crystal & case & method & remark & ⁶⁹Ga nuclear quadrupole coupling eQV_zz/h [MHz] & Voronoi spin population of the atom [electrons] \\
\hline
hexagonal gallium nitride & gallium-site lithium complexed with a nitrogen vacancy defect, charge 0, spin 1/2, about Cs symmetry, nucleus: Ga with 3 N at 1.89 to 1.90 Å, 3.47 Å from the atom with the most spin & PBEsol on HSE06 geometries & this charge is never the stable one & 81.4 & 0.144 \\